Calculated properties

Compound	Symmetry	Method	Result
Zr$_{3}$O$_{3}$N$_{2}$	Cmcm	r²SCAN	calculated density 5.06 g/cc; formation energy with respect to competing phases 7 meV/atom; cohesive energy (E$_{coh}$) 7.30 eV per atom
CoRh(BO3)2	R-3	GW (G₀W₀@r2SCAN)	calculated bandgap energy 2.4 eV
ScOF	I4$_{1}$md	r²SCAN	E$_{f}$ -3.9 eV per atom
CdZnS2	P-4m2	PBEsol's bands and phonons, by Fröhlich's formula	Fröhlich coupling constant α of the more strongly coupled carrier 0.9